At the ωB97M-V//ωB97X-D3(BJ) level, the gas-phase abstraction Hf(N(CH3)2)3Cp + CH3 → Hf(CH3NCH2)(N(CH3)2)2Cp + CH4 shows an Eckart tunneling correction factor for the highest transition state at 100 °C of 3.2, an Eckart tunneling correction factor for the highest transition state at 200 °C of 2, an Eckart tunneling correction factor for the highest transition state at 300 °C of 1.6 and an Eckart tunneling correction factor for the highest transition state at 400 °C of 1.4.
At the r²SCAN+rVV10 level, the reaction Si-C + H2S → Si-SH + H-C of one molecule with one Si-C bond in OSG (SiCOH) with a Si-CH2-Si to Si-O-Si ratio of 1:3 (Si32C16O48H32 cell) (for one 1.9 Å Si–C bond selected for low product energy, attacked Si coordinated by 1 O and 3 C, leaving C by 2 H and 2 Si, at 108°, 109° and 117° to the breaking bond) (remark: barely checked against measurements; the glass is a bond-switching model; probably about 0.2 eV too low, to judge by coupled cluster on molecules) shows a ΔE‡ (relative to the separated gas molecule and glass) of 2.52 eV and an E_act with respect to the molecule's most favorable state next to the bond of 2.66 eV.
According to r²SCAN on HSE06 geometries, the Al–B complex (Al_{Ga}–B_{Ga}) in wurtzite GaN (space group P63mc) (charge +1, spin 1/2, about Cs symmetry, nucleus: Ga with 4 N at 1.93 to 2.05 Å, 5.23 Å from the atom with the most spin, mean of 2 alike) (remark: the isotropic part lacks core polarization; in a test radical the isotropic part was over 25% off the all-electron value) has an isotropic hyperfine parameter a(⁶⁹Ga) of -9.77 MHz and a Ga-69 dipolar hyperfine constant A_dip (A∥ = A_iso + 2A_dip) of 1.07 MHz.
At the RPBE on r²SCAN geometries level, vacancy-mediated migration of La in Al3Ni2 (space group P-3m1) (Ni sublattice, paired with V_Ni, rich limits at the elemental references or the onset of spontaneous vacancy formation, other compounds not considered) (remark: the same calculation in r2SCAN missed its lab check; an upper bound; diffusion in real samples may be far faster) shows an E_a for diffusion, equilibrium c_v, Ni-rich of 3.72 eV and an E_a for diffusion, equilibrium c_v, Al-rich of 2.23 eV.
According to transition-state theory with Eckart tunneling on ωB97M-V//ωB97X-D3(BJ), the gas-phase ligand exchange Ir(EtCp)(CO)2 + AlH3 → IrH(CO)2 + AlH2(EtCp) (remark: not checked against measurements; in ωB97M-V at 300 °C it's limited by the products' separation, so only an upper bound; one step's saddle wasn't found in DFT) has a log10 of the per-collision reaction probability at 100 °C in the high-pressure limit of -14.2, a log10 of the per-collision reaction probability at 200 °C in the high-pressure limit of -10.7, a log10 of the per-collision reaction probability at 300 °C in the high-pressure limit of -8.6 and a log10 of the per-collision reaction probability at 400 °C in the high-pressure limit of -7.6.
At the rev-vdW-DF2 level, the ligand-release step Mo((CH3)3CN)2(N(CH3)2)2_ads → Mo((CH3)3CN)(N(CH3)2)2_ads + (CH3)3CN_ads on B-precovered Mo(321) (16.2 B per nm²) (1.67 nm² surface supercell) (remark: this method missed its lab check on clean surfaces' barriers; the barrier may be far too high, as the path may not begin at the reactant's lowest pose; the surface itself rearranges; only an estimate, as no saddle converged) shows a transition-state level on the energy profile, with the gas-phase reactant as zero of -3.45 eV.
At the r2SCAN level, monoclinic (P21/c) HfO2 with Al on 12.5% of the cation sites and W on 6.25% of the cation sites (stress-free, one quasi-random Hf26Al4W2O64 cell) shows a tr(ε^S)/3 (static, relative) of 19.6, a minimum principal value of the static relative permittivity tensor at fixed strain of 15.0, a middle eigenvalue of the static dielectric tensor at fixed strain of 19.5 and a maximum principal value of the clamped static dielectric tensor (constant strain) of 24.3.
At the r²SCAN with HSE06 band edges level, Sr on Al's site in MgAl2O4 spinel (space group Fd-3m) (with the pure elements as reservoirs) (remark: not converged with the cell's size; not checked against measurements) shows a formation energy ΔE_f with the Fermi level at the center of the bandgap of 4.64 eV and a most stable charge state with the Fermi level at midgap of -1 e.